adsorbed HCN on Pt(111) by r2SCAN+rVV10//rev-vdW-DF2 (remark: the same calculation in rev-vdW-DF2 missed its lab check on binding energies) → harmonic Gibbs free energy of adsorption at 10 Pa and 200 °C -0.15 eV, harmonic Gibbs free energy of adsorption at 10 Pa and 300 °C 0.10 eV, harmonic Gibbs free energy of adsorption at 10 Pa and 400 °C 0.34 eV